Formula & Space group & Method & Mean bond length between the Sn site and its 12 nearest neighbours [Å] \\
\hline
HfO6RuSn2 & C2/m & PBE & 2.878 \\